DFT results

At the r²SCAN+rVV10 level, C13H20Br2N4Ni (space group P-1) shows an electrons per atom (filled shells, C 2p) of 2.9, a band centre from the valence band top (filled shells, C 2p) of -5.07 eV, an electrons per atom (filled shells, Br 4p) of 5.6 and a band centre from the valence band top (filled shells, Br 4p) of -1.35 eV.
At the r2SCAN meta-GGA level, Er3Cu3Sb4 (space group I-43d) shows a bulk modulus of 86 GPa.
At the r2SCAN meta-GGA level, LaMgNi2 (space group P63/mmc) shows a mean Bader basin volume (La) of 24.3 Å³, a mean Bader basin volume (Mg) of 7.4 Å³ and a mean Bader basin volume (Ni) of 23.2 Å³.
At the r2SCAN meta-GGA level, LaSc3Zn4 (space group P4/mmm) shows a bulk modulus of 69 GPa.